{"compound": "amorphous In-Ga-Zn oxide (In:Ga:Zn = 4:2:3)", "system": "O atom (bonded to 1 In and 2 Ga; 3.58 Å from the defect) at an O vacancy holding two H (charge 0; as two H on metals; the missing O was bonded to 3 In; nearest metals In at 2.0 Å, In at 2.2 Å, In at 2.3 Å, Ga at 3.0 Å and Zn at 3.1 Å)", "method": "r²SCAN", "remark": "such values missed their lab check; a learned potential made the glass", "NQCC C_Q for ¹⁷O [MHz]": 5.27, "EFG asymmetry parameter η": 0.27}
{"compound": "a-In–Ga–Zn–O with cation ratio In:Ga:Zn = 2:1:1", "system": "Zn atom (neighbours O at 1.98, 2.00 and 2.01 Å; H at 1.64 Å; nearest metal Zn at 2.96 Å; 1.64 Å from the defect) at interstitial H (charge -1; as H on metal; nearest metals Zn at 1.6 Å, In at 2.0 Å, In at 2.4 Å, Zn at 2.8 Å and Ga at 3.7 Å)", "method": "r2SCAN ΔSCF", "remark": "not checked against measurements; a learned potential made the glass; usually not the lowest form at this charge; includes a lasting rearrangement of the glass; without the cell's charged background, about 0.2 eV higher per unit of positive charge", "Zn 2p binding energy relative to the average for zinc in the defect-free film [eV]": 0.04}
{"compound": "amorphous InGaZnO₄ with a low mass density of 5.53 g cm⁻³", "system": "In atom (neighbours O at 2.13, 2.13, 2.16 and 2.20 Å; nearest metal Zn at 2.82 Å; 3.67 Å from the defect) with the most spin in its sphere at an O vacancy holding one H (charge 0; as H on metal; the missing O was bonded to 1 In, 2 Ga and 1 Zn; nearest metals Ga at 1.8 Å, In at 2.5 Å, Ga at 2.6 Å, Zn at 2.6 Å and Zn at 3.3 Å)", "method": "HSE06 on r2SCAN geometries", "remark": "not checked against measurements; a learned potential made the glass; it may ionize in a larger cell; this method's Ga and In couplings were 30 to 70% too small in two measured radicals; the isotropic part lacks core polarization; this form is never the stable one in HSE06", "isotropic part of the ¹¹⁵In hyperfine tensor [MHz]": 4869, "weakest principal hyperfine coupling to the indium-115 nucleus [MHz]": 4763, "middle eigenvalue of the In-115 hyperfine matrix (ordered by magnitude) [MHz]": 4767, "largest-magnitude principal value of the ¹¹⁵In hyperfine tensor [MHz]": 5078}
{"compound": "clean (111) surface of copper", "system": "reaction IiPr → C9H15N2* + H* (by C-H scission; IiPr = 1,3-diisopropylimidazol-2-ylidene), 1.48 nm² periodic slab model", "method": "r2SCAN+rVV10", "C–H separation at the saddle point for the bond that breaks [Å]": 1.69, "lower bound on the saddle-point imaginary frequency [cm-1]": 915, "ZPE correction to ETS (reference: separated reactants) [eV]": -0.20}
{"compound": "amorphous Al₂O₃ surface with OH at an areal density of 7.2 nm⁻²", "system": "N atom (in C12H33HfN4; bonded to H, 2 C and Hf; donating an H bond to O) of reacted Hf(NEtMe)4 (turned into C12H33HfN4 (with H from the slab, on O)), surface coverage 0.45 nm⁻²", "method": "r2SCAN ΔSCF on r2SCAN+rVV10 geometries", "remark": "its lab check passed, but had no case like this; one small patch, and a learned potential made the glass; the surface is metastable, as it has a lower form; other products may be lower", "N 1s XPS binding energy referred to the vacuum level of the surface before adsorption and calibrated to a single measured peak [eV]": 404.72}
{"compound": "SiCl₂F* on Si-terminated TaSi₂(10-12)", "method": "r2SCAN+rVV10//rev-vdW-DF2", "remark": "the same calculation in rev-vdW-DF2 missed its lab check", "E_form using HF, SiH₄, HCl and H₂ gases as references [eV]": -3.80}
{"compound": "slab model of the monoclinic HfO₂ (-101) surface (P21/c, free-standing, 8 cation layers)", "system": "clean surface, 1×2 supercell", "method": "one-shot HSE06 on r2SCAN+rVV10 orbitals and geometries", "remark": "not checked against measurements; the k-mesh can miss a band edge", "depth of the bulk conduction band minimum below the mean vacuum level of the two faces [eV]": 2.02}
{"compound": "bcc Mo(001) / 4 atomic planes of rock-salt TiN(001) / bcc Mo(001) junction", "system": "bottom-up, ≤ 2.6% lattice strain, aligned close-packed directions", "method": "LAK + Landauer transport", "remark": "the same calculation in r2SCAN missed its lab check on sharp joins of pure metals; an idealized interface", "AR [fΩ m²]": 6.72, "mean probability of electron backscattering at the interface [%]": 89.2, "Landauer G/A [×10¹⁵ S/m²]": 0.1327}
{"compound": "interstitial H in amorphous In-Ga oxide (In:Ga = 2:1)", "system": "180-atom sample no. 8", "method": "HSE", "remark": "a learned potential made the glass; not checked against measurements; the RPA puts such levels lower in energy", "charge transition level ε(+1/-1) below the CBM using the lowest-energy site of each charge state (-1 state restricted to the hydride) [eV]": -1.27, "+1/-1 transition level depth below the conduction band edge, from the global-minimum site of each charge state [eV]": -0.89}
{"compound": "NiSi₂P₃", "space_group": "Imm2, #44", "system": "at the r2SCAN equilibrium geometry, lattice constants ordered a < c < b", "method": "PBEsol + Boltzmann transport with a constant mean free path", "remark": "the same calculation in r2SCAN missed its lab check; so anisotropic that a polycrystal's value can lie far from the mean", "weak-field ordinary Hall coefficient at 295 K with the magnetic field along the a axis [×10⁻¹⁰ m³/C]": 35.6, "ordinary low-field Hall coefficient RH for B ∥ b at 295 K (negative for electrons) [×10⁻¹⁰ m³/C]": 7.55, "initial slope dρ_H/dB of the ordinary Hall resistivity at 295 K for B ∥ c (negative if electron-like) [×10⁻¹⁰ m³/C]": 6.64, "low-field ordinary Hall constant at 295 K, averaged over field directions (positive if hole-like) [×10⁻¹⁰ m³/C]": 16.6}
{"compound": "stepped Mo(110) surface with a single Cu adatom at a close-packed step", "method": "r2SCAN+rVV10", "remark": "this method missed its lab check on barriers; the slab's magnetism may be an artefact", "terrace migration energy for hopping, upper terrace [eV]": 0.257, "diffusion barrier for hopping along the lower step edge [eV]": 0.382, "descent saddle-point energy for the hop mechanism, relative to the upper-edge adsorption site [eV]": 0.562, "additional step-edge barrier for hopping down, taken as descent saddle energy minus terrace saddle energy [eV]": 0.415, "step-edge exchange barrier for downward transport, referenced to the adatom at the upper edge [eV]": 1.050, "ΔEES for the exchange mechanism, ETS(descent) − ETS(terrace) [eV]": 0.903}
{"compound": "H-covered Si(001)-2×1", "system": "loss peak (mostly the Ge-H stretch of GeH2 bonded to two Si; the higher in wavenumber of 2 such) in the infrared difference spectrum (after less before, reacting groups only, field normal to the surface, 20 cm-1 line width) of the step H* + H* → H2(g) (with both atoms from the first of two neighbouring top atoms that aren't dimerised (SiH-H and GeH-H); each site atom also has an outer H), 2.4 nm² cell", "method": "r2SCAN+rVV10", "remark": "the product may have lower forms", "harm. freq. [cm-1]": 2122}